Computed values

With GGA-PBEsol, we obtain for Ni₃Ag₃Sn₂ (#6) (-1.6% uniaxial strain along [100]) a density of states N(E) averaged over approximately EF ± 0.2 eV of 0.484 states/eV per atom, an energy relative to the unstrained structure of 0.984 meV per atom and a uniaxial normal stress (compression negative) of -1.056 GPa.
When InN (P63mc) is measured, the formation enthalpy is -0.0911 eV/atom (298 K). With GGA-PBE, we obtain for zinc-blende indium nitride a ΔEf of 0.11 eV/atom.
With GGA-PBEsol, we obtain for SnSiC₂ (#115) (-1.5% biaxial strain in the (110) plane) a relative change in the (110) interplanar spacing of 1.218 %.
With GGA-PBE, we obtain for LaScGaN3 (I4mm) a theoretical smallest direct gap of 0.311 eV.